- ordered ZrIn0.5Al0.5 in I-4m2, (100)-oriented surface, 8.3 Å film: DFT-PBEsol work function 3.80 eV
- Pt5Ni4Cu in P4/mmm: DFT-r2SCAN net magnetic moment 0.55 μB/atom
- Be2Hf in P6/mmm, (11-20)-oriented surface, 11.3 Å film: optB86b-vdW (remark: doubtful: it includes the strain energy of another functional's geometry) surface energy 2.80 J/m2
- MgLaAgIn in F-43m, (110)-oriented surface, 12.9 Å film: HSE03+SOC calculated band gap 0.00 eV
- HfGa7 in Fm-3m: SG4 density of states within about 0.4 eV of the Fermi level 0.465 states/eV per atom
- WNi6Ga in P4/mmm, neutral vacant tungsten site, 32-atom cell, from the pure elements: DFT-HSE06 (remark: doubtful: it includes the strain energy of another functional's geometry) formation energy 0.28 eV
- Ru2PtAg in R3m: PET-OMAD-S (machine-learned potential) shear modulus (Hill average) 90.69 GPa, Young's modulus (Hill average) 239.6 GPa, elastic constant C11 434.4 GPa, elastic constant C12 172.0 GPa, elastic constant C13 120.0 GPa, elastic constant C33 340.4 GPa
- Ga4NP2Sb in P3m1, (11-20)-oriented surface, 9.5 Å film: DFT-HSE06 calculated smallest direct gap 1.347 eV
- Sc3Co2In4 in P-6, substitutional rhodium impurity at the cobalt site (6-fold site), 1 in 6: r2SCAN+rVV10 density of states within about 0.4 eV of the Fermi level 0.461 states/eV per atom, spin polarisation near the Fermi level -8.21 %, net spin moment of the cell 1.575 μB, largest spin moment on one atom 1.056 μB
- MgPbSSe in P-6m2, (11-20)-oriented surface, 8.0 Å film: SCAN+rVV10 calculated band gap 1.91 eV
- L12 CrPt3: MS1 density of states within about 0.4 eV of the Fermi level 0.986 states/eV per atom, spin polarisation near the Fermi level 53.34 %, largest spin moment on one atom 2.949 μB; vs expt.: ordered moment 2.22 μB (for Cr, 300 K, ordered alloy)
- Ca4ZnSn2 in R-3m, neutral vacant calcium site (5-fold site), 28-atom cell, from the pure elements: DFT-PBEsol formation energy 1.74 eV
- CdSnAsSb in Cc, (010)-oriented surface, 13.4 Å film: HSEsol ionization energy 5.12 eV
- TaWCr2 in Fm-3m, (110) surface, 8.6 Å film: rev-vdW-DF2 work function 4.93 eV
- Co2B2O5 in P-1: HSE12 calculated widest gap near the Fermi level 5.570 eV, calculated gap between filled and empty levels 5.570 eV, largest spin moment on one atom 2.726 μB
- Sc2Ti2SiGe in Imma: DFT-r2SCAN volume 18.4 Å³/atom
- CdI2-type VBr2: DFT (LDA) (remark: not the ground state) largest spin moment on one atom 2.529 μB
- zeta-V4C3, (11-20)-oriented surface, 7.2 Å film: DFT-HSE06 work function 3.79 eV
- LiCdInSe3 in Cm, (010) surface, 10.5 Å film: DFT-PBEsol ionization energy 5.83 eV
- Pt4Pd5Zn4 in I4/m, (110)-oriented surface, 20.5 Å film: HISS density of states within about 0.2 eV of the Fermi level 0.339 states/eV per atom
- NbPt2 in Immm, Sb substituting for Nb, 1 in 9: DFT-PBEsol density of states within about 0.4 eV of the Fermi level 0.574 states/eV per atom
- Heusler HfPd2Al, (110)-oriented surface, 6.7 Å film: DFT-r2SCAN density of states within about 0.2 eV of the Fermi level 0.410 states/eV per atom
- ZrPt4S5Se5 in Cm, sheet, 1 layer: HISS+SOC calculated band gap 1.91 eV
- CaYAuSn in F-43m, (110)-oriented surface, 12.9 Å film: DFT-r2SCAN mean distance to the nearest neighbour 3.065 Å, distance between the film's outermost nuclei 10.90 Å, shortest distance between two atoms 2.926 Å
- AgHg2InSe4 in I-42m: DFT-HSE06 calculated band gap 0.36 eV
- ZrTa3W8 in P3m1: DFT-r2SCAN formation energy 0.04 eV/atom
- MgLa2CBi in P4/mmm, neutral carbon on the bismuth site, 40-atom cell, from the pure elements: SCAN+rVV10 (remark: doubtful: it includes the strain energy of another functional's geometry) formation energy 4.97 eV
- Ca2Cu3, (10-10)-oriented slab, about 11 Å thick, with Eu for the outermost Ca: DFT-PBEsol mean distance to the nearest neighbour 2.567 Å, height between the outermost atoms 9.215 Å, distance from a replaced site to the nearest atom of the rest of the film 2.867 Å
- CaNi4AsP2 in P4/mmm, substitutional antimony impurity at the phosphorus site, 1 in 8: PET-OMat-S (machine-learned potential) substitution energy 1.15 eV
- Sc2Ge2Te5 in Cm, (010) surface, 8.8 Å film: DFT-PBEsol surface energy 0.33 J/m2
- AgSi2Bi2As in Cc: DFT-PBEsol density of states within about 0.4 eV of the Fermi level 0.254 states/eV per atom, energy of mixing from AgSi2As3 and AgSi2Bi3 in the Cc structure 33.26 meV/atom
- BPSe4 in I-4, neutral phosphorus self-interstitial, 30-atom cell: mBJ (remark: doubtful) net spin moment of the cell 1 μB, largest spin moment on one atom 0.226 μB